Simulation summary

monoclinic magnesium zinc gallium oxide (MgZnGa₄O₈) (#12), neutral Ga-site vacancy (6-fold site), 28-atom cell, from the pure elements; HSE06 (remark: doubtful: it includes the strain energy of another functional's geometry); defect formation energy: 10.3 eV
monoclinic Au-Cu compound Au₈Cu₃ (#12), neutral Au-site vacancy (site 4 of 4), 33-atom cell, Cu-rich; PBEsol; defect formation energy: 0.8 eV
tetragonal magnesium cadmium zinc selenide (MgCd₆ZnSe₈) (#119), neutral H at an interstitial site, 32-atom cell, from the pure elements; PBEsol (remark: doubtful); defect formation energy: 1.5 eV
Rh2Pd7 (P-31m), neutral Rh vacancy, 27-atom cell, Pd-rich; PBEsol; defect formation energy: 1.8 eV
cubic IrAsTe (#198), neutral As-site vacancy, 48-atom cell, from the pure elements; HSE06 (remark: doubtful: it includes the strain energy of another functional's geometry); defect formation energy: 4.4 eV
CeC3O6H3 (R3m), neutral Li interstitial, 26-atom cell, from the pure elements; MACE-MPA-0 (machine-learned potential); defect formation energy: -1.0 eV
Ga4Se3S (Pmc21), neutral Ga vacancy (site 2 of 4), 32-atom cell, from the pure elements; rVV10; defect formation energy: 2.3 eV
trigonal Ag-Cu-Al compound Ag₂Cu₂Al (#156), neutral Ag-site vacancy (next to 6 Ag and 6 Cu), 40-atom cell, from the pure elements; PBEsol; defect formation energy: 1.1 eV
cubic W-Mo compound WMo₃ (#223), neutral Mo-site vacancy, 32-atom cell, W-rich; PET-MAD-S 1.6 (machine-learned potential); defect formation energy: 3.6 eV
TaNbC2 (R3m), neutral C vacancy (site 1 of 2), 28-atom cell, from the pure elements; r2SCAN; defect formation energy: 2.0 eV
trigonal Pt-Cu-Al compound PtCu₂Al₂ (#156), neutral Pt-site vacancy, 30-atom cell, from the pure elements; HSE06 (remark: doubtful: it includes the strain energy of another functional's geometry); defect formation energy: 3.2 eV
monoclinic Mo₁₀Si₅P (#5), neutral Mo-site vacancy (6-fold site), 32-atom cell, from the pure elements; r2SCAN+SOC; defect formation energy: 1.1 eV